First-principles data

Ca4Y3ScTe8 (space group R-3m, No. 166), point defect La_{Y}, 1 in 6 by HSE => electronic DOS in a window of about ±0.4 eV centered on the Fermi energy 0.403 states/eV per atom
Nb8Al (space group Fmmm), Zr substituting for Nb (next to 2 Al and 12 Nb), 12.5% Zr by LDA (VWN) => electronic DOS in a window of about ±0.4 eV centered on the Fermi energy 1.125 states/eV per atom
Ca2Ag4Al5 (space group Fmmm), neutral Ca vacancy, 33-atom cell by GGA-PBEsol => electronic DOS in a window of about ±0.4 eV centered on the Fermi energy 0.346 states/eV per atom
YZn6Ga2 (space group P4/mmm, No. 123), neutral point defect V_{Y}, 36-atom cell by optPBE-vdW (remark: doubtful) => electronic DOS in a window of about ±0.4 eV centered on the Fermi energy 0.273 states/eV per atom
TaNiSi (space group P-62m, No. 189) by r2SCAN+rVV10 => electronic DOS in a window of about ±0.4 eV centered on the Fermi energy 0.632 states/eV per atom
TiPt2Cu (space group P4/mmm, No. 123), point defect Mn_{Cu}, 1 in 8 by r²SCAN => electronic DOS in a window of about ±0.4 eV centered on the Fermi energy 0.459 states/eV per atom, spin polarization around the Fermi energy -8.48 %, net spin magnetic moment per cell 4.528 μ_B, largest atomic spin magnetic moment 4.177 μ_B
Hf4MoPd (space group P4/mmm, No. 123), point defect Ta_{Hf} (next to 9 Hf, 1 Mo and 4 Pd), 1 in 16 by OFR2 => electronic DOS in a window of about ±0.4 eV centered on the Fermi energy 1.145 states/eV per atom
FePt3Ni2 (space group Cmmm, No. 65), neutral point defect Ni_{Pt} (next to 2 Fe, 6 Ni and 4 Pt), 36-atom cell by GGA-PBEsol => electronic DOS in a window of about ±0.4 eV centered on the Fermi energy 1.219 states/eV per atom, spin polarization around the Fermi energy -34.11 %, net spin magnetic moment per cell 32.83 μ_B, largest atomic spin magnetic moment 3.059 μ_B
MgY2AlN (space group P4/mmm, No. 123), point defect C_{N}, 1 in 8 by GGA-PBEsol => electronic DOS in a window of about ±0.4 eV centered on the Fermi energy 0.330 states/eV per atom
CaY2ZrP4 (space group P2/m, No. 10), neutral point defect Zr_{Ca}, 32-atom cell by MS-PBEl => electronic DOS in a window of about ±0.4 eV centered on the Fermi energy 0.171 states/eV per atom
BaCaNi2Si2 (space group P4mm, No. 99) by GGA-PBEsol => electronic DOS in a window of about ±0.4 eV centered on the Fermi energy 0.723 states/eV per atom
TaPdCu4 (space group F-43m, No. 216), substitutional vanadium on the tantalum site, 1 in 4 by HSE (remark: doubtful: the average over energy may be far from the value at the Fermi level itself, and can even change the other way) => electronic DOS in a window of about ±0.4 eV centered on the Fermi energy 0.360 states/eV per atom
ZrTi3N2 (space group Amm2), neutral Ti-on-Zr antisite, 24-atom cell by DFT-LDA => electronic DOS in a window of about ±0.4 eV centered on the Fermi energy 0.562 states/eV per atom
MgLaIr2Ge2 (space group P-3m1, No. 164), point defect Zr_{La}, 1 in 6 by HSEsol => electronic DOS in a window of about ±0.4 eV centered on the Fermi energy 0.496 states/eV per atom
MgZrRhCu (space group F-43m, No. 216) by SOGGA => electronic DOS in a window of about ±0.4 eV centered on the Fermi energy 0.722 states/eV per atom
Zr2WTiTe8 (space group P-1) by r2SCAN+rVV10 => electronic DOS in a window of about ±0.4 eV centered on the Fermi energy 0.515 states/eV per atom
Cu3SbSe4 (space group I-42m, No. 121), point defect Co_{Sb}, 1 in 4 by r²SCAN => electronic DOS in a window of about ±0.4 eV centered on the Fermi energy 0.467 states/eV per atom, spin polarization around the Fermi energy 2.01 %, net spin magnetic moment per cell 1.446 μ_B, largest atomic spin magnetic moment 2.080 μ_B
Hf2NiSi3 (space group Fmmm, No. 69) by r2SCAN+rVV10 => electronic DOS in a window of about ±0.4 eV centered on the Fermi energy 0.238 states/eV per atom
WTi2IrO8 (space group Cmm2), F substituting for O (site 2 of 4), 6.25% F by HSE (remark: doubtful: this method may have relaxed the cell to another structure than the given one) => electronic DOS in a window of about ±0.4 eV centered on the Fermi energy 0.114 states/eV per atom
MgHfZn11 (space group P-1), Li substituting for Zn (site 5 of 7), 1 in 22 by r2SCAN+SOC => electronic DOS in a window of about ±0.4 eV centered on the Fermi energy 0.232 states/eV per atom
CaAg8Zn4 (space group C2/m, No. 12), neutral point defect Ca_{i}, 26-atom cell by GGA-PBEsol => electronic DOS in a window of about ±0.4 eV centered on the Fermi energy 0.327 states/eV per atom
LaPt3Cu2 (space group P6/mmm, No. 191) by GGA-PBEsol => electronic DOS in a window of about ±0.4 eV centered on the Fermi energy 0.515 states/eV per atom
ScTaFe4 (space group F-43m, No. 216), point defect Nb_{Ta}, 1 in 4 by AM05 => electronic DOS in a window of about ±0.4 eV centered on the Fermi energy 0.935 states/eV per atom, spin polarization around the Fermi energy -8.07 %, net spin magnetic moment per cell 25.54 μ_B, largest atomic spin magnetic moment 1.862 μ_B
Mg3YNi8 (space group R3m, No. 160), point defect Ca_{Mg} (next to 4 Mg and 12 Ni), 1 in 12 by vdW-DF => electronic DOS in a window of about ±0.4 eV centered on the Fermi energy 0.915 states/eV per atom